Calculated properties

anisotropic Eliashberg theory in PBEsol run on NaSrBe₂Ge₂ [#194] finished: T_c (aniso. Eliashberg) = 2.1 K
optB86b-vdW run on LiTaN₂ [#141] finished: V/N = 10 Å³/atom
r²SCAN+rVV10 run on SrNiSb [P-6m2] finished: total magnetic moment per atom = 0.0 μB per atom
r²SCAN run on CrVO4-type InPO₄ finished: formation energy per atom = -2.3 eV atom⁻¹
r²SCAN run on SrP₂ [#14] finished: formation energy per atom = -1.0 eV atom⁻¹
vdW-DF-cx run on CaPbS₂ [#123] finished: crystal density = 5.29 g/cm^3, decomposition energy (negative if stable) = 22 meV atom⁻¹
r²SCAN run on Sr₂Hg₂U₃O₁₂ [#164] finished: formation energy per atom = -2.9 eV atom⁻¹
r²SCAN run on Nb3VB4O16 [P-4m2] finished: crystal density = 5.02 g/cm^3, decomposition energy (negative if stable) = 57 meV atom⁻¹, E_coh = 6.59 eV atom⁻¹
r²SCAN run on B₄C [#8] finished: crystal density = 2.54 g/cm^3, decomposition energy (negative if stable) = -42 meV atom⁻¹, E_coh = 6.60 eV atom⁻¹; vs lab value: B4C (R-3m): density 2.55 g/cm³, cohesive energy 3020 kJ/mol
r²SCAN run on Nb₁₃Pt₃ [#202] finished: root-mean-square Fermi speed ⟨v_F²⟩^(1/2) = 2.26 10⁵ m/s
PBE run on ReMnB₄ [#187] finished: crystal density = 9.27 g/cm^3, decomposition energy (negative if stable) = 18 meV atom⁻¹, E_coh = 6.51 eV atom⁻¹, D(E_F) = 0.29 per eV per atom
r²SCAN run on Cu5AuS4 [P-4] finished: V/N = 16 Å³/atom
r²SCAN, on the structure from HSE06, of the electrons alone, at long wavelengths run on BiCdO₂I [#11] finished: n_r2SCAN = 2.203, r2SCAN birefringence = 0.132
optB86b-vdW run on MgPdI₆ [#149] finished: total magnetic moment per atom = 0.0 μB per atom
r²SCAN run on Li₃Pd₂ [#166] finished: r2SCAN square-wire resistivity ρ (w = 8 nm, T = 300 K) = 16.5 micro-ohm cm
r²SCAN+rVV10 run on Cs2CuScI6 [Fm-3m] finished: total magnetic moment per atom = 0.0 μB per atom
an independent-particle absorption spectrum (PBE, shifted to HSE06's gap) run on KGaS₂ [#122], gap: HSE06, wavelength: 1064, thickness: 500 finished: calculated absorption onset offset E_onset − E_g = 0.06 eV, difference in optical absorption threshold between polarizations = 0.49 eV, α at λ = 1064 nm = 0.00 per μm, theoretical maximum solar cell efficiency for a film 500 nm thick = 0.8 %, index of refraction n for 1064 nm light = 2.15, Δn at 1064 nm = 0.110
r²SCAN run on Ca2IrH6 [P-3m1] finished: total magnetic moment per atom = 0.0 μB per atom
r²SCAN+rVV10 run on KMgSb [#129] finished: crystal density = 3.27 g/cm^3, E_coh = 2.59 eV atom⁻¹
r²SCAN+rVV10 run on YReC [C2/m] finished: crystal density = 10.18 g/cm^3, E_coh = 6.85 eV atom⁻¹, D(E_F) = 0.647 per eV per atom
PBEsol run on Hf₂CBi [#194] finished: 300 K nanowire resistivity for a square cross section 8 nm on a side = 20.4 micro-ohm cm
DD-r²SCANH with spin-orbit coupling run on RbCu₃Cl₄ [#23] finished: smallest vertical gap relative to the band gap E_g, both from DD-r2SCANH = 0.48 eV
PBEsol, Reuss's bound at 300 K run on TlCu₃Te₃ [#71] finished: PBEsol Reuss bulk modulus K_R at room temperature = 26.8 GPa
r²SCAN, from the optical spectrum run on TeI₄F₂ [#139] finished: free-carrier plasma energy = 4.04 eV
a learned potential, harmonic, on a structure that the potential relaxed and DFT didn't run on ordered In₀.₂Ga₀.₈ [#139] finished: MLIP-predicted lowest ω_opt(Γ) (< 0 if imaginary) = -39 cm^-1, highest Γ-point phonon frequency without LO-TO splitting (machine-learning potential) = 231 cm^-1, minimum phonon frequency over cell-doubling q-points with a machine-learned interatomic potential (negative values denote imaginary frequencies) = -12 cm^-1, MLIP minimum phonon frequency ω_min (negative if imaginary, otherwise 0) = -39 cm^-1, MLIP maximum phonon frequency = 240 cm^-1
r²SCAN with spin-orbit coupling run on wurtzite-derived Mg₂SbN₃ finished: VBM spin splitting (r2SCAN) = 0.000 meV, r2SCAN-calculated Rashba SOC parameter α of the VB edge = 0.00 eV Å, CBM spin splitting (r2SCAN) = 0.000 meV, Rashba coupling strength α_R at the bottom of the conduction band in r2SCAN = 0.05 eV Å, fraction of the CBM spin texture along a single axis (r2SCAN) = 64 %
r²SCAN, from the optical spectrum run on Li₁₃Cu₄Cl₉ [#65], wavelength: 729, thickness: 10 finished: free-carrier plasma energy = 2.85 eV
r²SCAN+rVV10 run on Na₄ZnPCl₃ [#164] finished: crystal density = 2.58 g/cm^3, decomposition energy (negative if stable) = 3 meV atom⁻¹, E_coh = 3.13 eV atom⁻¹
r²SCAN+rVV10 run on Lu₂SnC MAX phase finished: bandwidth of hyperbolic dispersion = 0.61 eV, chroma in the L*a*b* color space = 6, CIE 1976 lightness (L*) = 78, CIELAB a* = 1, CIE 1976 colour parameter b* = 5, lowest plasma energy E_p over electric-field directions = 1.47 eV
a calculation of effective masses (r²SCAN on HSE06's structure, without spin-orbit coupling) run on thortveitite-type Mg₂As₂O₇ finished: minimum eigenvalue of the hole effective-mass tensor = 1.18 m_e, largest principal effective mass of holes = 4.56 m_e, VB1–VB2 splitting at the VBM = 0.39 eV, minimum interband spacing to the next-higher band over near-edge electron states = 3.43 eV, minimum VB1–VB2 splitting over states near the VBM = 0.10 eV
PBE run on Mg₃PtAu₂In₃ [#189] finished: V/N = 20 Å³/atom
HSE06 run on BaCuCl [#129] finished: calculated minimum direct band gap = 1.85 eV